Formula & Space group & Functional & Result \\
\hline
AlY$_{5}$Se$_{4}$ & No. 87 & DFT-r2SCAN & bulk modulus 72 GPa \\
Ni2Ge3O8 & C2/m & r2SCAN+U & largest atomic moment 1.68 μB; magnetisation 0.00 T; lead of parallel spins over the best other order -2 meV per magnetic atom \\